formula & symmetry & system & theory & result \\
\hline
HfMoSb & I4/mmm, #139 & molybdenum-site rhenium, Re doping level: 25% & OFR2 & density of states N(E) averaged over approximately E_F ± 0.4 eV 0.450 states/eV per atom \\
HfS2 & - & Zr substituting for Hf in a sheet, 1 in 16 & hybrid DFT (HSE06) & ionization potential (IP) 6.98 eV \\
TiMnCu4In2 & P4/mmm, #123 & titanium-site zirconium, 1/4 substitution & DFT-PBEsol & length of lattice vector a 4.371 angstrom; lattice parameter c 6.123 angstrom; average nearest-neighbor distance at the 8-coordinate dopant site 2.731 angstrom; per-atom volume change ΔV/V_0 1.337 % \\
B1 thorium(IV) carbide(001) slab & - & 5.3 Å thin film & PET-OMat-S (machine-learned potential) & surface energy 0.64 J/m² \\